Simulation summary

Formula  System  Functional  Remark  Result
HfO2/SiO2 on strained Si0.75Ge0.25(001) with the in-plane lattice constant of Si  Si atom (bonded to 1 O at 1.65 Å, 2 Si at 2.32 to 2.35 Å and 1 Sb at 2.63 Å; bonded to the added Sb; 0.6 Å into the Si0.75Ge0.25 from the Si0.75Ge0.25/SiO2 interface at the channel's lower face) at a Si dangling bond (backed by two Ge and one Si) with Sb in place of the Si (charge 0; 0.2 Å into the Si0.75Ge0.25 from the Si0.75Ge0.25/SiO2 interface at the channel's lower face) in a stack  PBEsol ΔSCF on HSE06 geometries  atoms' shifts narrowly missed their lab check; one small model of the interface; the alloy is an ordered stand-in; the frozen core made Si's shifts 12% too large in test molecules  Si 2p XPS peak shift towards higher binding energy from the mean peak position inside defect-free Si0.75Ge0.25 0.82 eV; initial-state Si 2p CLS vs. the mean line of the defect-free Si0.75Ge0.25 interior 0.52 eV; screening contribution to the Si 2p core-level shift, referenced to the average inside the Si0.75Ge0.25 without the defect 0.30 eV
H interstitial in an amorphous In-Ge mixed oxide (In:Ge = 5:1 by moles of metal)  155-atom cell, configuration 5, Fermi energy at the conduction band edge, ½H2 reference  r2SCAN  a learned potential made the glass; not checked against measurements  formation energy of the energetically most favourable site, charge +1 -1.62 eV; defect formation energy at the lowest-energy site (q = -1, only the hydride counted for q = -1) 1.20 eV
H transfer to the surface (SiH3N(CH3)2* → SiH2N(CH3)2* + H*) on the Si-terminated Mo3Si(110) slab with a preadsorbed Br layer of 7.4 atoms nm⁻²  1.35 nm² surface supercell  harmonic transition-state theory on RPBE//rev-vdW-DF2  getting through the layer probably has a higher barrier; may be too fast, as any rise to the separated fragments isn't counted; the reactant is unbound in this method, so this means little  log10 k_fwd (s⁻¹) at 200 °C -14.8; log10 k_fwd (s⁻¹) at 300 °C -10.6; log10 k_fwd (s⁻¹) at 400 °C -7.7
gaseous GaHMe  name: hydrido(methyl)gallium  binary-encounter-Bethe (BEB) theory on Hartree-Fock orbitals with an ωB97M-V threshold  this method missed its lab check  maximum total electron-impact ionization cross section 6.90 Å²